Calculated properties

With r2SCAN+rVV10, we obtain for AgAsSe2 [Cc, monoclinic] a magnetic moment of 0.00 μB per atom. With GGA-PBEsol, we obtain for LiRe2Al4 [I4/mmm, tetragonal] a magnetic moment of 0.00 μB per atom. Calculations on Ba2AuP7 [P21/m] with r2SCAN+rVV10 yield a magnetic moment of 0.00 μB per atom. Calculations on Mg2PtAl [P63/mmc, hexagonal] with r²SCAN yield a magnetic moment of 0.00 μB per atom. With r²SCAN, we obtain for Na2Tl [Cmcm, orthorhombic] a magnetic moment of 0.00 μB per atom. Calculations on Li2PbZrF8 [I-4, tetragonal] with r²SCAN yield a magnetic moment of 0.00 μB per atom. With r2SCAN+rVV10, we obtain for NaAsS2 [Cc, monoclinic] a magnetic moment of 0.00 μB per atom. Calculations on Zr3TiGe2O12 [C2] with r²SCAN yield a magnetic moment of 0.00 μB per atom. Calculations on ScMgH4 [P4/mmm, tetragonal] with r²SCAN yield a magnetic moment of 0.00 μB per atom. Calculations on cesium sulfide [Pnma, orthorhombic] with r2SCAN+rVV10 yield a magnetic moment of 0.00 μB per atom. Calculations on BaAgO2 [P4/mmm] with GGA-PBEsol yield a magnetic moment of 0.00 μB per atom. Calculations on sodium hafnate [C2/m, monoclinic] with r²SCAN yield a magnetic moment of 0.00 μB per atom. Calculations on Li5BaHg2 [R-3m, rhombohedral] with r²SCAN yield a magnetic moment of 0.00 μB per atom. With r²SCAN, we obtain for HfTi2Ir2B2 [Cmmm, orthorhombic] a magnetic moment of 0.00 μB per atom. Calculations on ReAl3 [Immm] with r²SCAN yield a magnetic moment of 0.00 μB per atom. Calculations on BaTbFe2O5 [Pmma, orthorhombic] with r²SCAN (remark: 4f moments left out) yield a magnetic moment of 0.00 μB per atom. Calculations on Y3CuO6 [C2/m, monoclinic] with r2SCAN+rVV10 yield a magnetic moment of 0.00 μB per atom. With r²SCAN, we obtain for lutetium borate [P6322, hexagonal] a magnetic moment of 0.00 μB per atom. With rev-vdW-DF2, we obtain for Cd2OF2 [Cc, monoclinic] a magnetic moment of 0.00 μB per atom. Calculations on Cs2InCl4 [C2/m, monoclinic] with r2SCAN+rVV10 yield a magnetic moment of 0.00 μB per atom. Calculations on Pb2DySbO6 [R-3, rhombohedral] with r²SCAN (remark: 4f moments left out) yield a magnetic moment of 0.00 μB per atom. With GGA-PBEsol, we obtain for Pd5HgP [P4/mmm, tetragonal] a magnetic moment of 0.00 μB per atom. With r²SCAN, we obtain for CaPO3F [P-3m1] a magnetic moment of 0.00 μB per atom. With r2SCAN+U, we obtain for LiNbO3-type LiUO3 a magnetic moment of 0.00 μB per atom.